Computed values

Crystal & Symmetry & Method & Result \\
\hline
CaYAl3O7 & P21, #4 & r²SCAN & stiffness coefficient c11 222 GPa; stiffness coefficient c12 67.5 GPa; stiffness coefficient c13 71.0 GPa; stiffness coefficient c22 208 GPa; stiffness coefficient c23 94.4 GPa; stiffness coefficient c33 211 GPa \\
CaGaGe & P63/mmc & r²SCAN & superconducting gap parameter Δ 0.58 meV; spread in the pairing gap Δ 98 %; London penetration depth λL 120 nm; coherence length 80 nm; renormalized Sommerfeld coefficient γ0(1 + λep) 3.4 mJ/(K² mol of formula units); DOS at EF summed over both spin channels 0.26 per eV per atom \\